Calculated properties

## H-decorated O vacancy near the interface of amorphous SiO2 on amorphous InGaZnO4 (interface model 2), 1.8 Å deep in a-SiO2, measured from interface 2
r²SCAN results
remark: one site in one model; the passivant doesn't stay bonded at the defect; its depth differs with its charge; not checked against measurements
binding energy (positive if bound) relative to interstitial H 5.0 Å into the amorphous SiO2 (Fermi level at the VBM of amorphous InGaZnO4): 0.16 eV
binding energy (positive if bound) relative to interstitial H 5.0 Å into the amorphous SiO2 (Fermi level at mid-gap of amorphous InGaZnO4): 0.16 eV